## monoclinic hafnium oxide, W-Y pair (W_Hf–Y_Hf), q = -1, S = 1, approximate C1 symmetry
HSE06 results
sum of Hf atomic spin populations: 0.06 electrons
sum of O atomic spin populations: 0.43 electrons
sum of W atomic spin populations: 1.50 electrons
sum of Y atomic spin populations: 0.00 electrons